First-principles data

O-covered Ir(111) (0.25 ML, fcc sites, 2×2), surface Ir atom (bonded to 9 Ir, and to 2 C of the adsorbate; 1.1 Å below the adsorbate-free surface's top heavy atom; one of 2 alike) beside intact adsorbed aniline, surface coverage 0.98 nm⁻² by r2SCAN on r2SCAN+rVV10 geometries (remark: a bond of the surface opens) => Bader charge of Ir (ground state) 0.06 e, Bader charge of Ir (with the core hole, counting its charge) -0.10 e